Calculated properties

Q: What does r²SCAN give for the (11-20) facet of LaYCu2O4 (P-3m1) (d_slab = 7.3 Å)?
A: The ionization potential is 3.84 eV.

Task: estimate the HSE06 result for the (100) facet of K2CdSbH (P2_1/m) (d_slab = 14.1 Å).
Answer: EA 0.94 eV

Task: estimate the GGA-PBEsol result for neutral antisite Al on the Ge sublattice in CaAl3Ge (P1) (25-atom supercell, referenced to the pure elements).
Answer: defect formation enthalpy ΔH_f 0.37 eV

Q: What does PET-MAD-S 1.6 (machine-learned potential) give for Pt3Cu2 (R-3m)?
A: The ΔH_f is -0.16 eV per atom.

Task: estimate the TM result for CoPt3Ni3 (Imm2).
Answer: DOS within ~0.2 eV of E_F 1.054 states/eV per atom, spin polarization P close to the Fermi level -61.53 % and max. atomic spin moment m_s 1.938 μB

Q: What does OFR2 give for the (100) surface of AgCuTeO (P4/nmm) (11.3 Å film) (remark: doubtful: it includes the strain energy of another functional's geometry)?
A: The E_surf is 0.13 J/m².

Task: estimate the MS-PBEl result for Ba3InSb2O9 (P-3m1) (remark: doubtful: it includes the strain energy of another functional's geometry).
Answer: ΔH_f -2.07 eV per atom

Task: estimate the r²SCAN result for KRbSnI6 (Pc).
Answer: alloy formation enthalpy from the P21/c parent compounds K2SnI6 and Rb2SnI6 1.732 meV/atom